First-principles data

Within r²SCAN, orthorhombic B8FeMg3 (Cmmm) ((001) in-plane biaxial strain of +1.5%) is found to have a D(E) averaged from about 0.4 eV below to about 0.4 eV above E_F of 0.270 states/eV per atom, a near-E_F spin polarization of -14.62 % and a maximum spin magnetic moment on a single atom of 3.016 Bohr magnetons.
orthorhombic GeSiTa2 (Pmmm) (with the lattice vectors of Hf2SiGe) was studied in PBE, where its mean nearest-neighbour (NN) spacing equals 2.731 Å and its mean distance d_avg of the 4 nearest atoms from the Ta site equals 2.731 Å.
Within r²SCAN, trigonal Al2LaLuO6 (P-3m1) (at 12 GPa) is found to have a harmonic average of the effective mass of holes over crystal directions of 2.157 m_e.
tetragonal Hg5Se4Te (I-4m2) (uniaxially strained by -2% along [001]) was studied in Stillinger-Weber (force field), where its strain energy equals 1.266 meV atom⁻¹ and its axial stress under uniaxial loading (tensile positive) equals -0.693 GPa.